Computed values

rhombohedral CaTl2O2 (#166); LDA (remark: without LO-TO splitting); highest Γ-point phonon frequency: 457 cm⁻¹
Hg4SeTe3 (Amm2); PBEsol (remark: without LO-TO splitting); highest Γ-point phonon frequency: 152 cm⁻¹